Calculations on the (20-1) surface of MnNb2Te6 [C2/m, no. 12] (top layer Te, then 2 Te) with r2SCAN+rVV10 yield a cleavage energy of 28.7 meV/Å² and a direction-averaged surface stress (tensile positive) of 0.7 N/m.
With r2SCAN+rVV10, we obtain for the (0001) surface of Y3C2 [R-3m, no. 166] (top layer Y, then C) a cleavage energy of 81.3 meV/Å² and a direction-averaged surface stress (tensile positive) of -0.2 N/m.
With r2SCAN+rVV10, we obtain for the (0001) surface of Ge2As2Te5 [P-3m1, no. 164] (top layer Te, then As) a cleavage energy of 20.7 meV/Å² and a direction-averaged surface stress (tensile positive) of 0.3 N/m.
With r2SCAN+rVV10, we obtain for the (001) surface of VPS4 [C2/m, no. 12] (top layer 2 S, then S) a cleavage energy of 18.0 meV/Å² and a direction-averaged surface stress (tensile positive) of 0.1 N/m.
Calculations on the (010) surface of Te2SO7 [Pmn21, no. 31] (top layer O, then S (out of SO2), 2 O (out of SO2), O and 2 Te) with r2SCAN+rVV10 yield a cleavage energy of 62.1 meV/Å², an energy of the lowest unoccupied surface state below the CBM of 0.15 eV and a direction-averaged surface stress (tensile positive) of 0.1 N/m.
With r2SCAN+rVV10, we obtain for the (001) surface of Te2O3F2 [P-1] (ending in F over OF) a cleavage energy of 37.5 meV/Å² and a direction-averaged surface stress (tensile positive) of 0.0 N/m.
With r2SCAN+rVV10, we obtain for the (010) surface of AlCrSe3 [Cmc21, no. 36] (top layer Se, then Se and Al) a cleavage energy of 18.8 meV/Å² and a direction-averaged surface stress (tensile positive) of 0.1 N/m.
Calculations on the (0001) surface of alpha-zirconium molybdate (top layer 3 O, then 3 Mo) with r2SCAN+rVV10 yield a cleavage energy of 32.8 meV/Å² and a direction-averaged surface stress (tensile positive) of -0.1 N/m.
With r2SCAN+rVV10, we obtain for the (001) surface of SnSO4 [P-1] (ending in O over Sn) a cleavage energy of 21.0 meV/Å² and a direction-averaged surface stress (tensile positive) of 0.2 N/m.
With r2SCAN+rVV10, we obtain for the (010) surface of C10H18Cu2N4O10 [P-1] (ending in half a plane of H over half a plane of H and O) a cleavage energy of 30.0 meV/Å², an energy of the lowest unoccupied surface state below the CBM of 0.10 eV and a direction-averaged surface stress (tensile positive) of 0.2 N/m.
With r2SCAN+rVV10, we obtain for the (010) surface of ramanite-(Rb) (RbB5O6(OH)4·2H2O) (top layer H, then H) a cleavage energy of 31.3 meV/Å², an energy of the lowest unoccupied surface state below the CBM of 0.19 eV and a direction-averaged surface stress (tensile positive) of -0.1 N/m.
With r2SCAN+rVV10, we obtain for the (010) surface of orpiment (arsenic trisulfide) (top layer S, then S and As) a cleavage energy of 20.7 meV/Å² and a direction-averaged surface stress (tensile positive) of 0.0 N/m.